DFT results

Crystal, Symmetry, Case, Method, Result
tetragonal SrZnF4(001) surface, "I4_1/a, No. 88", 5.8 Å film, r2SCAN, surface energy 0.5 J/m²
orthorhombic MgVO3, "Cmcm, No. 63", "substitutional Sb on the Mg site (Sb_{Mg}), 25% Sb", SCAN+rVV10, net spin moment of the cell 5 μB; largest spin moment on one atom 1.732 μB
Mn, R-3m, "(0001) surface, 9.9 Å film", vdW-DF-cx, density of states within about 0.2 eV of the Fermi level 1.284 states/eV per atom
rhombohedral Ta3Fe8Sn, "R3m, No. 160", -, mBEEF, net magnetic moment 1.1 μB per atom